Computed values

formula & space group & system & method & remark & result \\
\hline
Zr2SSe3 & Cm, No. 8 & - & r2SCAN+D3(BJ) & - & mean distance from the Zr site to its 4 nearest neighbours 2.686 Å \\
Zr2TiSn2Se10 & P3m1 & -2.4% uniaxial strain along [1-100], other dimensions held & r2SCAN+D3(BJ) & - & energy relative to the unstrained cell 5.808 meV/atom; uniaxial stress, positive in tension -3.031 GPa \\
W3NbSe7Te & P3m1, No. 156 & - & rev-vdW-DF2 & - & density of states within about 0.4 eV of the Fermi level 0.294 states/eV per atom \\
CoCuSe2 & P-4m2, No. 115 & - & r2SCAN+rVV10 & not the ground state; doubtful & volume 19.5 Å³/atom \\